Calculated properties

## Co2NiIr2Al5 [Cm, No. 8]
HSE06 results
volume per atom: 13 Å³ per atom

## hexalithium uranate [R-3m, No. 166]
HSE06 results
calculated largest eigenvalue gap in the neighborhood of the Fermi level: 4.106 eV
calculated energy of the lowest unoccupied state relative to the highest occupied state: 4.106 eV

## Fe2Co7Al3 [Immm, No. 71]
PET-OMat-S (machine-learned potential) results
transverse sound velocity v_t of the polycrystalline aggregate: 3.429 km/s
Debye temperature Θ_D from the average sound velocity: 505.7 K

## Co11Pd3Ni2 [Pm, No. 6], Va(Ni)× center (next to 10 Co, 1 Ni and 1 Pd), 32-atom simulation cell
GGA-PBEsol results
density of states within about 0.4 eV of the Fermi energy: 1.001 states/eV per atom
spin polarisation of the electronic states near the Fermi level: -64.30 %
total magnetization of the cell: 41.55 μB
largest on-site spin moment: 1.858 μB

## ordered BaSi1.25Ge0.75 [R3, No. 146]
r²SCAN results
remark: doubtful: the gap is so narrow that the bands may be inverted
hole effective mass (harmonic mean over directions): 0.200 m_e

## hexagonal gadolinium oxide [P-3m1, No. 164], (11-20) face, film 3.7 angstroms in thickness
GGA-PBEsol results
magnetization M: 2.8 μ_B/atom

## Cr3Se4 [P-1, No. 2]
MS0 results
density of states within about 0.4 eV of the Fermi energy: 0.339 states/eV per atom
largest on-site spin moment: 3.236 μB
measured: Cr3Se4 (C2/m): ordered moment = 3 μB (for Cr, 4.2 K, Cr II site)

## Co2PtSi2, (100) film, ~13 Å thick, indexed on the ordered crystal's axes, outermost Co replaced by Ni
r²SCAN results
density of states within about 0.2 eV of the Fermi energy: 0.616 states/eV per atom

## BaZnInGa2 [Imm2, No. 44], (100) face, film 11.3 angstroms in thickness
mBEEF results
work function: 3.6 eV

## L12 TaCo3 [Pm-3m], Nb substituting for Co, 1 in 24
MS-B86bl results
remark: doubtful: a missing or small moment may come from starting with too little spin, or none
density of states within about 0.4 eV of the Fermi energy: 0.763 states/eV per atom

## Hf4Ti3CN6 [R3m, No. 160], S(N) center (site 2 of 6), x_S = 5.56%
GGA-PBEsol results
density of states within about 0.4 eV of the Fermi energy: 0.347 states/eV per atom

## TaNbInC [P-6m2], neutral C vacancy, 32-atom cell
HSE06 results
density of states within about 0.4 eV of the Fermi energy: 0.335 states/eV per atom